* Zr4Hf11C8 (P3m1): r2SCAN RMS Fermi velocity v_F,rms 3.10 10⁵ m/s, ω_p (E ∥ a) 3.03 eV, plasma energy along the b direction 3.03 eV, c-axis plasma frequency 0.40 eV, ratio of the second-smallest to the smallest plasma frequency 7.6
* Ni2CsP2 (I4/mmm): r2SCAN RMS Fermi velocity v_F,rms 6.41 10⁵ m/s, ω_p (E ∥ a) 5.68 eV, plasma energy along the b direction 5.68 eV, c-axis plasma frequency 1.12 eV, ratio of the second-smallest to the smallest plasma frequency 5.1
* AlZn4Ag5 (R-3m): r2SCAN RMS Fermi velocity v_F,rms 14.55 10⁵ m/s, ω_p (E ∥ a) 8.97 eV, plasma energy along the b direction 8.97 eV, c-axis plasma frequency 8.50 eV
* LiTi3Pd2O (Fd-3m): r2SCAN RMS Fermi velocity v_F,rms 1.44 10⁵ m/s, ω_p (E ∥ a) 1.82 eV, plasma energy along the b direction 1.82 eV, c-axis plasma frequency 1.82 eV
* TaHf3C4 (R-3m): r2SCAN RMS Fermi velocity v_F,rms 7.48 10⁵ m/s, ω_p (E ∥ a) 5.04 eV, plasma energy along the b direction 5.04 eV, c-axis plasma frequency 4.60 eV
* Ti3Li2Sb3 (P6_3/mcm): r2SCAN RMS Fermi velocity v_F,rms 1.10 10⁵ m/s, ω_p (E ∥ a) 0.98 eV, plasma energy along the b direction 0.98 eV, c-axis plasma frequency 0.71 eV
* VRu (Pmma): r2SCAN RMS Fermi velocity v_F,rms 3.05 10⁵ m/s
* AlB2-type TaB2: r2SCAN RMS Fermi velocity v_F,rms 9.96 10⁵ m/s, ω_p (E ∥ a) 9.35 eV, plasma energy along the b direction 9.35 eV, c-axis plasma frequency 9.65 eV